Q: What does r²SCAN+SOC give for Fr2Rb4IBr5 [C2/m] (remark: doubtful: it includes the strain energy of another functional's geometry)?
A: The energy relative to the composition-weighted average of FrRb₂Br₃ and FrRb₂I₃ in their P3̄m1 forms is 3.604 meV/atom.

Q: What does r²SCAN+SOC give for FrRb₂I₂Br [Cm] (remark: doubtful: it includes the strain energy of another functional's geometry)?
A: The energy relative to the composition-weighted average of FrRb₂Br₃ and FrRb₂I₃ in their P3̄m1 forms is 7.754 meV/atom.